Computed values

Formula; Space group; System; Functional; Remark; Result
encounter complex in the gas-phase protolytic reaction of RuF5 with HBr yielding RuBrF4 and HF; -; spin multiplicity 4; PBE0-D3(BJ)//ωB97X-D3(BJ); not checked against measurements; enthalpy minus the summed enthalpies of the isolated reactants, all at 298 K -74.7 kJ mol⁻¹
reactant complex of the gas-phase reaction MoH2Cp2 + HOSiH2OSiH2OH → MoH(OSiH2OSiH2OH)Cp2 + H2; -; "singlet; path: direct proton transfer from the second OH; second reactant: a molecular model of a pair of neighbouring silanols; surface modeled: silica"; PW6B95-D3(BJ)//ωB97X-D3(BJ); not checked against measurements; enthalpy minus the summed enthalpies of the isolated reactants, all at 298 K -59.1 kJ mol⁻¹
the reaction ZrCp2* → Zr(cyclo[CCHCHCHCH])(Cp)* + H* on Al-terminated D023-ZrAl3(110); -; -; harmonic transition-state theory on r2SCAN+rVV10//rev-vdW-DF2; "the same calculation in rev-vdW-DF2 missed its lab check on barriers; an adsorbate's ring lies on the surface, and has nearly left its metal"; log10 of the reverse rate constant in s⁻¹ at 300 °C, per site at unit coverages 0.9
zinc-blende InP; F-43m; vacancy of In next to interstitial H, charge -1, spin 1/2, about Cs symmetry, nucleus: P with 4 In at 2.56 to 2.57 Å, 4.05 Å from the atom with the most spin; DD-PBE0 on HSE06 geometries; -; integrated spin magnetization in the atom's Voronoi volume 0.043 electrons
Si0.5Ge0.5(100)-(2×1) with one H on each dimer atom, then O added at 3.3 per nm²; -; recoil ejection of SiO2 from the surface, kick away from the surface along its normal, on SiO2 as a whole incl. bridging ligands, 1 Si-Ge, 1 Si-O and 2 O-Si anchoring bonds, Si 2.69 Å below the topmost atom, 1.22 nm² cell, 0 K; r2SCAN molecular dynamics; "not checked against measurements; it passes close to another atom; a weaker kick sends it skimming sideways, and might free it in the end; the threshold for a recoil of one of its atoms alone could be quite different"; Eth for ejection of Si as SiO 15.5 eV
amorphous mixed oxide of indium, gallium and zinc in the atomic proportions 2:1:3; -; "Zn atom (bonded to 4 O; 2.44 Å from the defect) at interstitial H (charge -1; as H on metal; nearest metals In at 1.8 Å, Zn at 2.4 Å, Zn at 2.5 Å, In at 2.8 Å and Zn at 3.0 Å)"; DFT (r2SCAN); "such values missed their lab check; a learned potential made the glass; usually not the lowest form at this charge"; "QCC C_Q for Zn-67 26.6 MHz; EFG asymmetry parameter η 0.78"
the reaction Si2H6* → SiH3SiH2* + H* on Si-terminated TaSi2(10-12) precovered with 11.8 Si per nm²; -; 1.53 nm² cell; r2SCAN+rVV10//rev-vdW-DF2; "the same calculation in rev-vdW-DF2 missed its lab check on clean surfaces' barriers; it binds differently on the clean surface; the clean surface's value is doubtful"; transition-state energy relative to that on the clean surface, both referenced to the gas phase 1.54 eV
α-quartz SiO2(0001) with 9.7 geminal silanols per nm² plus 2.8 HF per nm²; -; one impact of a neutral 25 eV Ar atom, normal impact, aimed 0.1 Å from the top Si atom, perpendicular distances of the path 1.57 Å to H 1.6 Å above the top and 1.78 Å to O 1.6 Å above the top, slab temperature 0 K, depth zero at the host's highest atom, positive into the slab, negative above; r2SCAN molecular dynamics; "the total energy wasn't well conserved; one trajectory, not a mean"; "potential energy change at 37.1 fs 9.47 eV; potential energy change at 40.1 fs 9.65 eV; potential energy change at 99.8 fs 13.31 eV; potential energy change at 196.9 fs 9.90 eV; potential energy change at 258.3 fs 8.92 eV; potential energy change at 351.9 fs 7.69 eV"
regular near-interface Si-Si bond in SiO2/Si(001) after F addition (model 2); -; in the silicon, 1.9 Å away from interface 1; TASK; "one site in one model; the passivant doesn't stay bonded at the defect; the defect moves or rebonds away from this site; its rebonding leaves an atom further out short of a bond; the same calculation in HSE06 missed its lab check"; energy of the +1/-1 charge transition level above the valence-band maximum of silicon 0.66 eV
zinc-blende gallium arsenide; -; Ga(As)–V(As) pair, energetically preferred configuration in each charge state; hybrid DFT (HSE06); -; "(0/-) defect level above the top of the valence band 0.54 eV; linear pressure coefficient of ε(0/-1) − E_VBM 13 meV/GPa; ∂(E_CBM − ε(0/-1))/∂P 104 meV/GPa"
titanium carbide (TiC); Fm-3m, cubic; S(i), S kicks out one C and occupies its site, H2S and H2 partial pressures of 1 bar each, neglecting compound formation; RPBE on rescaled r2SCAN geometries; "not checked against measurements; the lowest interstitial has a host atom off its site, which may take a high barrier to reach; in the undisturbed crystal it would dissolve less, bind to vacancies much more strongly and perhaps move faster"; "log10 of the equilibrium concentration of dissolved S in atoms per host atom at 100 °C -46.6; log10 of the equilibrium concentration of dissolved S in atoms per host atom at 400 °C -26.6; log10 of the equilibrium concentration of dissolved S in atoms per host atom at 800 °C -17.2"
amorphous In-Ga-Zn oxide (In:Ga:Zn = 1:4:1); -; "Ga atom (bonded to 4 O; to 5 O without the defect; 3.66 Å from the defect) at an O vacancy (charge 0; the missing O was bonded to 3 Ga; nearest metals Ga at 1.4 Å, Ga at 1.7 Å, Ga at 2.0 Å, Ga at 3.3 Å and Ga at 3.7 Å)"; LAK on r2SCAN geometries; "such values missed their lab check; a learned potential made the glass; includes a lasting rearrangement of the glass"; ⁷¹Ga quadrupole coupling C_Q (eQV_zz/h) 15.8 MHz
unsupported 6-cation-layer (100) slab cleaved from ferroelectric o-ZrO2 (Pca21); -; polar c axis, 1×2 surface cell (51 Å²), unpassivated, 2 Sc_Zr + 1 V_O per cell, Sc in the surface cation layer; r2SCAN+rVV10; "this method missed its lab check; the doped film is only metastable; includes a rearrangement of a face with the dopants in the middle"; E_seg relative to the middle of the film (negative means favorable) -0.548 eV per Sc
H/Ge(111) at a coverage of one H on every top-layer Ge atom; -; etch step (*Ge)3GeH + N2O(g) → (*Ge)2GeH-O-*Ge + N2(g) (N2O inserting O into the Ge-Ge back bond), simulation box with 1.25 nm² in-plane area; transition-state theory on RPBE//r2SCAN+rVV10; "r2SCAN+rVV10 missed its lab check on barriers; a lower path may exist"; "log10 of the rate of passage through the TS in s⁻¹ per free site from the gas-phase reactant at 1 Torr and 25 °C -35.4; log10 of the rate of passage through the TS in s⁻¹ per free site from the gas-phase reactant at 1 Torr and 250 °C -18.6; log10 of the rate of passage through the TS in s⁻¹ per free site from the gas-phase reactant at 1 Torr and 600 °C -9.5"
gas-phase reaction Sn(CH3)2(NH2)2 + NH3 → Sn(CH3)(NH2)3 + CH4; -; -; transition-state theory with Eckart tunneling on ωB97M-V//ωB97X-D3(BJ); this method missed its lab check on rates; "log10(k∞/cm³ molecule⁻¹ s⁻¹) at 100 °C -35.4; log10(k∞/cm³ molecule⁻¹ s⁻¹) at 200 °C -30.9; log10(k∞/cm³ molecule⁻¹ s⁻¹) at 300 °C -27.8; log10(k∞/cm³ molecule⁻¹ s⁻¹) at 400 °C -25.6"
indium gallium oxide (amorphous, 2 In per 1 Ga); -; O atom (bonded to 2 In and 1 Ga at 1.84 to 2.11 Å), quenched, defect-free, sample ID 8; LAK on r2SCAN geometries; "such values missed their lab check; a learned potential made the glass"; ¹⁷O quadrupole coupling constant (C_Q) 4.40 MHz
reaction Si3H8* → SiH3SiH2* + SiH3* on Si-terminated tetragonal WSi2(112) precovered with 9.6 CO per nm²; -; slab area 1.24 × 10⁻¹⁴ cm² per cell; optB88-vdW//rev-vdW-DF2; "the same calculation in rev-vdW-DF2 missed its lab check on clean surfaces' barriers; the surface itself rearranges; the layer rearranges into a lower form than its reference; the layer has a lower arrangement that the search missed; counts from the reactant's rearranged layer; the search may have missed a lower arrangement of the layer; may include a further rebuilding of the surface; the layer is metastable; a lower path may have been missed; no saddle, and the path may rise further"; energy barrier of the proposed pathway from the adsorbed reactant 2.77 eV
In2O3 in the amorphous phase; -; "In atom (with a share of the trapped electrons; neighbours O at 2.12, 2.14, 2.22 and 2.25 Å; nearest metal In at 3.16 Å; 2.46 Å from the defect) at interstitial H (charge -1; as a hydroxyl; nearest metals In at 2.5 Å, In at 2.7 Å, In at 2.8 Å, In at 2.9 Å and In at 2.9 Å)"; HSE06 on r2SCAN geometries; "such values missed their lab check, which had only other elements; a learned potential made the glass; it may ionize in a larger cell; metals trap two of the electrons, and in HSE06 such forms are almost never as stable as charge +1; includes a lasting rearrangement of the glass"; "QCC C_Q for In-115 -142 MHz; EFG asymmetry parameter η 0.62"
β-Si3N4; P63/m; Al on Si's site next to a vacancy of N, on the N site with 3 Si neighbours at a mean 1.74 Å, net spin 1 μB at charge -1 and 0 μB at charge -2; DFT (r2SCAN); "the pair isn't bound at some charges; such barriers missed their lab check, and real ones can be far lower"; "classical electron-capture energy barrier from the crossing of the configuration-coordinate curves, initial charge -1 0.16 eV; non-radiative electron-capture barrier by Marcus theory, starting from charge state -1 0.16 eV; height of the crossing point above the initial-state minimum in the configuration coordinate diagram, hole capture at q = -2 2.40 eV; Marcus hole-capture barrier, q = -2 1.77 eV"
amorphous Ga-Zn oxide (Ga:Zn = 2:1); -; "O atom (bonded to 2 Ga and 1 Zn; 2.88 Å from the defect) at an O vacancy (charge 0; the missing O was bonded to 2 Ga and 1 Zn; nearest metals Ga at 1.5 Å, Ga at 1.6 Å, Zn at 1.6 Å, Zn at 3.7 Å and Ga at 3.8 Å)"; DFT (r2SCAN); "not checked against measurements; a learned potential made the glass; with the core hole its sign may differ"; "initial-state oxygen 1s core-electron binding energy minus its mean value in the film without defects 0.38 eV; O 1s binding energy shift in the initial-state approximation, relative to the same atom without the defect 0.04 eV"
MoTe2 (2H polytype, P63/mmc) containing 5.4×10²⁰ Tc atoms per cm³ on 4.17% of its Mo lattice sites; -; bulk, neutral dopants in a periodic supercell, pristine r2SCAN+rVV10 lattice constants, C2v site symmetry, SOC neglected; LAK on r2SCAN+rVV10 geometries; "not checked against measurements; another form is close in energy, and other methods may prefer it"; "total moment μ_tot per dopant 1 μB; magnetic moment of the technetium atom 0.61 μB; moment carried by the atoms neighbouring technetium 0.00 μB"
zincblende BN; -; Cu replacing B, N↑ − N↓ equivalent to 1 μB at q = -1 and 0 μB at q = -2; hybrid DFT (HSE06); -; "offset ΔQ of the potential energy curve minima for charge states -1 and -2 0.47 amu^½ Å; max. atomic displacement, -1/-2 0.05 Å"
fluorinated MgO(111), with 13.1 bridging F per nm²; -; "band of the antisymmetric Mg-F stretch of F bonded to three Mg (mixed with the Mg-F stretch of F bonded to three Mg; motion of the slab's own bonds; 15 modes per cell), computational cell 0.9 nm² in area"; r2SCAN+rVV10; not checked against measurements; absolute IR intensity A per cell (E-field perpendicular to the surface) 0.0 km/mol
MoOCl4 adsorbed on Si-terminated Mo3Si(110) precovered with 14.8 O per nm²; -; 1.35 nm² cell; rev-vdW-DF2; "the surface itself rearranges; an adsorbed state may be short-lived; only a state on top of the layer, and a chemisorbed one may have been missed; it may split as it lands; the layer has a lower arrangement that the search missed"; "Bader charge on the adsorbate (net) -0.09 e; change in work function due to adsorption 0.09 eV; top harmonic vibrational frequency of the adsorbed species 1012 cm-1"
As vacancy decorated with 2 F near the interface of Al2O3 on an Ga-terminated GaAs(001) substrate; -; d = 1.7 Å into GaAs, measured from interface 1 (Al2O3 on the upper, cation-terminated (001) face of GaAs); hybrid DFT (HSE06); one site in one model; "net spin polarization N↑ − N↓ in charge state 0 1 μB; largest Hirshfeld-projected spin on any one atom, an Ga atom, charge state 0 0.44 μB"
single Co adatom at a close-packed step of fcc Co(100); -; -; RPBE; the same calculation in r2SCAN+rVV10 missed its lab check on metal adatoms; atomic adsorption energy at the ascending step edge, relative to the free atom (negative if bound) -4.015 eV
hafnium silicate (HfSiO4); I41/amd, tetragonal; Al(Si)–Ti(Hf) pair, charge 0, spin 1/2, about Cs symmetry, nucleus: O with 1 Al at 1.83 Å, 1 Ti at 2.12 Å and 1 Hf at 2.41 Å, with the most spin; DD-PBE0 on HSE06 geometries; -; "¹⁷O Fermi contact term -52.4 MHz; ¹⁷O dipolar hyperfine coupling T (A∥ = a_iso + 2T) -130 MHz; ¹⁷O quadrupolar coupling constant CQ -14.7 MHz; integrated spin magnetization in the atom's Voronoi volume 0.886 electrons"
WC; P-6m2; Pt on C's site; optB86b-vdW on r2SCAN geometries; not checked against measurements; solution energy of Pt relative to bulk Pt and diamond 8.08 eV
bixbyite Y2O3(111) fluorinated with 3.1 bridging F per nm²; -; recoil ejection of O from the surface, single recoil event of 12.23 eV, O knocked outward at 0° to the surface normal, starting 1.78 Å below the highest atom, 4 O-Y bonds to the substrate, 1.94 nm² supercell at 0 K; r2SCAN molecular dynamics; -; "potential energy change at 40.02 fs 8.34 eV; potential energy change at 49.1 fs 8.89 eV; potential energy change at 59.05 fs 9.27 eV; potential energy change at 69.78 fs 9.51 eV"
A-type lanthanum oxide; -; Fe(La), N↑ − N↓ equivalent to 5 μB at q = 0 and 4 μB at q = -1; DFT (r2SCAN); "the carrier changes its orbital on the way; one vibration describes it poorly; from an extrapolated curve; such barriers missed their lab check, and real ones can be far lower"; classical electron-capture energy barrier from the crossing of the configuration-coordinate curves, initial charge 0 0.03 eV
monoclinic ZrO2; P21/c; Ca on Zr's site next to N on O's site, in its lowest form at each charge; hybrid DFT (HSE06); not checked against measurements; "relaxation volume in charge state +1 with the Fermi level at the valence band maximum 10.2 Å3; Ω_rel for q = +1 with EF at the conduction-band minimum 9.6 Å3"
OsAl; Pm-3m; In on Os's site; PBEsol on r2SCAN geometries; not checked against measurements; In impurity formation energy, referenced to bulk In and bulk Os 1.13 eV